Computed values

Formula	Case	Theory	Remark	Result
clean (110) facet of Mo	reaction Ru(tmm)(CO)3 → Ru(tmm)(CO)2* + CO* (Ru(tmm)(CO)3 = tricarbonyl(trimethylenemethane)ruthenium) at a full inhibitor layer of 3-hexyne (bound by hexyne → C6H9* + ½ H2; 3.3 per nm²), 1.54 nm² periodic slab model	r2SCAN+rVV10	not checked against measurements	ΔE_rxn (separated reactants → adsorbed products) -0.47 eV
reaction CH2C(CH2)CH2O* + O* → CH2C(CH2)CHO* + OH* on the Ru(0001) surface	-	optB88-vdW//rev-vdW-DF2	not checked against measurements	ΔrE for separately adsorbed species 0.27 eV